Simulation summary

Crystal & Symmetry & System & Method & Remark & Result & experimental value \\
\hline
rock-salt TlCl & Fm$\bar{3}$m & - & PBE+SOC & - & hole mass (harmonic mean over directions) 0.503 m_e & TlCl (Pm-3m): hole mass 0.98 m_e (along perpendicular to [100], polaron mass, X point, perpendicular to 100, cyclotron resonance) \\
Ba4ZrTiSn2O12 & I4/mmm & +2% biaxial strain in the (100) plane & PBEsol & doubtful & hole mass (harmonic mean over directions) 1.296 m_e & - \\
In$_{2}$GaSe$_{3}$ & - & 2D form, uniaxially strained by +1% along a shortest lattice vector & WC & - & hole mass (harmonic mean over directions) 2.843 m_e & - \\
Ti2ZrO6 & Immm & - & PBEsol & doubtful & hole mass (harmonic mean over directions) 0.612 m_e & - \\
Sc2Hf2O5Se2 & I4/mmm & at 4 GPa & r²SCAN+rVV10 & - & hole mass (harmonic mean over directions) 0.516 m_e & - \\
NaLaZr$_{2}$O$_{6}$ & Amm2 & - & r2SCAN & - & hole mass (harmonic mean over directions) 1.479 m_e & - \\
YSc2InN4 & P2/m & +3.6% biaxial strain in the (001) plane & r2SCAN & - & hole mass (harmonic mean over directions) 0.415 m_e; energy relative to the unstrained cell 40.30 meV/atom; mean in-plane stress, positive in tension 13.74 GPa & - \\
ordered Si$_{0.5}$Ge$_{0.5}$ & Pmna & - & PBEsol & - & hole mass (harmonic mean over directions) 0.147 m_e & - \\
Cd$_{4}$Zn$_{2}$Se$_{3}$Te$_{3}$ & Cm & -2.4% [010] uniaxial strain & PBE & - & hole mass (harmonic mean over directions) 0.141 m_e; energy relative to the unstrained cell 2.745 meV/atom; uniaxial stress, positive in tension -1.122 GPa & - \\
PbZrO$_{2}$I$_{2}$ & P4mm & - & PBE+D3(BJ) & - & hole mass (harmonic mean over directions) 0.569 m_e & - \\
ordered Sn$_{0.125}$Si$_{0.875}$C & P3m1 & [11$\bar{2}$0], [0001] shear strain component = +4.5% & GFN1-xTB (tight binding) & - & hole mass (harmonic mean over directions) 1.570 m_e; energy relative to the unstrained cell 7.169 meV/atom; shear stress 4.432 GPa & - \\
ordered In$_{0.625}$Ga$_{0.375}$Se & C2 & - & AM05 & - & hole mass (harmonic mean over directions) 0.304 m_e & - \\